Na2PbBr4 [Cmmm] by HISS+SOC => computed direct band gap 4.002 eV
orthorhombic B3PAsSb [Imm2, no. 44], at 9 GPa by PBEsol => computed direct band gap 0.417 eV